compound & space group & system & functional & result \\
\hline
orthorhombic sodium gold cobalt oxide Na$_{4}$AuCoO$_{5}$ & Cmcm & neutral O monovacancy (3-fold site), simulation box of 44 atoms & DSH & calculated energy of the lowest unoccupied state relative to the highest occupied state 0.902 eV; total spin magnetic moment of the cell 14 Bohr magnetons; highest spin moment of any atom 3.242 Bohr magnetons \\
CoAl5 & I4/mcm & neutral Co-on-Al antisite (9-fold site), 24-atom cell & OFR2 & electronic density of states near the Fermi level (within about 0.4 eV) 0.411 states/eV per atom \\
CsMnBiCl6 & P312 & (11-20) surface, 3.4 Å film & PBEsol & magnetic moment 0.56 Bohr magnetons per atom \\
Ta4WMo5 & P4/mmm & (110) surface, 6.8 Å film & PBEsol & calculated band-gap energy 0.00 eV \\